DFT results

Ba2NiO4 (space group I4/mmm) was studied in MACE-MPA-0 (machine-learned potential), where its volume equals 15.5 Å³ per atom.

HfZr2MoC4 (space group C2/m) was studied in PBEsol, where its volume equals 11.8 Å³ per atom.

PdCu3Ag5 (space group Imm2) was studied in r2SCAN, where its volume equals 15.2 Å³ per atom.

Within rev-vdW-DF2, Ge2TeSe6 (space group C2/m) is found to have a volume of 24.5 Å³ per atom.

CrCo5 (space group Pm) was studied in r2SCAN (remark: doubtful), where its volume equals 10.9 Å³ per atom.

Within EAM (force field), TaAu5 (space group P-62m) is found to have a volume of 17.5 Å³ per atom.

Rb3O4F (space group I4/mmm) was studied in SevenNet-0 (machine-learned potential), where its volume equals 21.8 Å³ per atom.

Within r2SCAN, LaCmCl6 (space group P-6) is found to have a volume of 25.9 Å³ per atom.